Calculations on the reaction Ru(EtCp)* + H2 → RuH* + EtCpH on methylated amorphous SiO2 (a model of SiOCH), with 2.8 Si-CH3 and 1.4 OH per nm², carrying the product of O-H* + Ru(EtCp)2 → O-Ru(EtCp)* + EtCpH (1.45 nm² cell) with ωB97M-V//r2SCAN+rVV10 (remark: not checked against measurements; a lower path may exist; a spin crossing wasn't calculated; one patch of a glass that a learned potential made; the precursor's own reaction is doubtful; the slab may have a lower form) yield an E_TS − E_IS, with the adsorbed state as initial state (IS) of 2.09 eV and an E_TS relative to the separated reactants of 1.60 eV.

With ωB97M-V//r2SCAN+rVV10, we obtain for the reaction Si-H* + AcOH → Si-OAc* + H2 (AcOH = acetic acid) on Si(100)-(2×1):H with one H per dimer atom (1.18 nm² cell) (remark: r2SCAN+rVV10 missed its lab check on barriers) an E_TS − E_IS, with the adsorbed state as initial state (IS) of 1.42 eV and an E_TS relative to the separated reactants of 0.99 eV.